DFT results

At the optB88-vdW level, Sb substituting for Se (site 5 of 6) in TaW3S2Se6 (space group Pm) (1 in 12) (remark: doubtful: it includes the strain energy of another functional's geometry) shows an energy of substitution of 2.1 eV.
At the HSE06 hybrid DFT level, the (010) surface of BaPd2Al5 (space group Immm) (14.6 Å film) shows an E_vac − EF of 3.3 eV.
At the HISS level, tetragonal In₂SnS (space group I-42d) shows a theoretical largest gap near EF of 0.442 eV and a theoretical electronic gap between occupied and empty levels of 0.442 eV.
As measured, SnS2 (hexagonal, P-3m1) has a band gap of 2.3 eV. According to GW (G0W0 from r2SCAN), tetragonal SnS₂ (tin(IV) sulfide) (space group I-42d) has a theoretical largest gap near EF of 3.277 eV and a theoretical electronic gap between occupied and empty levels of 3.277 eV.
At the r2SCAN meta-GGA level, monoclinic ordered Na₀.₂₅Li₀.₇₅O (space group Cm) shows an average distance from Li to its 5 nearest neighbors of 2.075 Å and an average distance from Na to its 5 nearest neighbors of 2.184 Å.
According to MACE-MPA-0 (machine-learned potential), orthorhombic CrCo₇Rh (space group Imm2) has a bulk elastic modulus of 201 GPa.
According to HSE06 hybrid DFT, a neutral N vacancy (next to 3 In and 3 Sc) in ScIn2AlN4 (space group R-3m) (32-atom cell, from the pure elements) (remark: doubtful: it includes the strain energy of another functional's geometry) has a formation energy E_f of 3.3 eV.
According to r2SCAN+D3(BJ), an I(Br) center in monoclinic ThBrCl (space group P2₁/m) (sublattice concentration 1/8) has an a of 6.304 Å, a unit-cell parameter b of 3.650 Å, a lattice parameter c of 7.463 Å, an avg. dopant–NN distance (3 neighbors) of 3.188 Å and a volume change per atom of 2.178 %.
At the HSE06 hybrid DFT level, Sc12Al4PO23 (space group P1) shows a theoretical largest gap near EF of 2.223 eV, a theoretical electronic gap between occupied and empty levels of 1.626 eV and a largest atomic spin magnetic moment of 0.458 μB.
According to HSE06 hybrid DFT, a Cl(O) center (site 6 of 6) in monoclinic CaLaFeSnO₆ (space group Pc) (sublattice concentration 1/24) (remark: not the ground state) has an energy of substitution of 3.0 eV.
According to HSE06 hybrid DFT, the (10-10) surface of trigonal V₃Mo₂Cr₄ (space group P-3m1) (thickness t = 7.2 Å) has a theoretical bandgap energy of 0.0 eV.
At the DFT (PBEsol) level, the (11-20) surface of trigonal NiAuSnSb (space group P3m1) (thickness t = 10.3 Å) shows an E_vac − EF of 4.6 eV.